First-principles data

According to optB88-vdW, Hf6Sb2As (P-62m) (remark: doubtful: it includes the strain energy of another functional's geometry) has a formation enthalpy of -0.51 eV/atom. At the GGA-PBEsol level, CsSiH (P21/m) shows a formation enthalpy of -0.13 eV/atom. At the GGA-PBEsol level, BaLuCuAlO5 (P4mm) shows a formation enthalpy of -2.65 eV/atom. According to r²SCAN, TiRuAl (Amm2) has a formation enthalpy of -0.47 eV/atom. According to GGA-PBEsol, Mg4RhNi2Ag (R-3m) has a formation enthalpy of -0.20 eV/atom. At the vdW-DF3-opt1 level, In2AlBN4 (P-6m2) (remark: doubtful: it includes the strain energy of another functional's geometry) shows a formation enthalpy of 0.22 eV/atom. At the r²SCAN level, Hg5Zn2Te7 (R-3m) shows a formation enthalpy of -0.09 eV/atom. At the PET-OMat-S (machine-learned potential) level, CoRhAs2 (Pmn21) shows a formation enthalpy of -0.34 eV/atom. At the PET-OMat-S (machine-learned potential) level, ordered Cs0.5Rb0.5CaP (P4mm) shows a formation enthalpy of -0.80 eV/atom. According to r²SCAN, La3Rh4Sn4 (Immm) has a formation enthalpy of -0.81 eV/atom. At the r²SCAN level, CsNa2PO4 (I-42m) shows a formation enthalpy of -2.29 eV/atom. At the GGA-PBEsol level, Ti2N2Se (P-3m1) shows a formation enthalpy of -1.42 eV/atom. According to MS-B86bl, ordered Sr1.5Ca1.5As2Bi (P-62m) has a formation enthalpy of -0.99 eV/atom. At the SCAN+rVV10 level, BaBi2Ga2O7 (R32) (remark: doubtful: it includes the strain energy of another functional's geometry) shows a formation enthalpy of -1.90 eV/atom. At the RPA@r2SCAN level, Ni2CuIn (P4/mmm) shows a formation enthalpy of -0.09 eV/atom. At the GGA-PBEsol level, CaMg2Au2 (I4/mmm) shows a formation enthalpy of -0.60 eV/atom.